Computed values

With r²SCAN, we obtain for a Zn atom (bonded to 4 O; 2.86 Å from the defect) at an O vacancy holding one H (charge -1; as H on metal; the missing O was bonded to 3 In and 1 Zn; nearest metals In at 2.1 Å, Zn at 2.3 Å, In at 2.5 Å, In at 2.8 Å and Ga at 3.0 Å) in InGaZnO<sub>4</sub> with an amorphous structure (remark: such values missed their lab check; a learned potential made the glass; it may ionize in a larger cell; metals trap two of the electrons, and in HSE06 such forms are almost never as stable as charge +1; includes a lasting rearrangement of the glass) a C_Q(⁶⁷Zn) of 18.1 MHz and a η (EFG) of 0.79.